| Formula | Symmetry | Theory | Remark | ΔE$_f$ [eV/atom] |
|---|---|---|---|---|
| Ag3Al | P63/mmc | PBEsol | - | -0.10 |
| HfZrMoRh | P4mm, No. 99 | PET-OMat-S (machine-learned potential) | - | -0.48 |
| YCuInAl4 | P4/mmm | HSE06 | doubtful: it includes the strain energy of another functional's geometry | -0.27 |
| La$_3$FeRu$_2$Co$_6$ | C2/m, No. 12 | AM05 | doubtful: it includes the strain energy of another functional's geometry | 0.14 |